gaseous Zn(MeCp), name: (methylcyclopentadienyl)zinc by ωB97M-V//ωB97X-D3(BJ) => Zn 4s AO contribution to the ionized MO (vertical ionization) 83 %, C 2p AO contribution to the ionized MO (vertical ionization) 8 %, proportion of the orbital losing an electron on vertical ionization that is not described by the free atoms' occupied shells 7 %, rms radius of the hole orbital for vertical ionization 1.8 Å